Calculated properties

Janus SnSSe, at a pressure of 3 GPa by PBE+D3 -> calculated smallest direct gap 1.005 eV
RbScRu2O6 (I-42m) by PBEsol -> volume 11.4 Å³ per atom
Cu2PbO2 (No. 15) by r2SCAN (remark: doubtful) -> hole mass (harmonic mean over directions) 1.765 m_e
wolframite-type ScTaO4, (100) biaxial strain, ε = +1.6% by PBEsol -> volume 11.7 Å³ per atom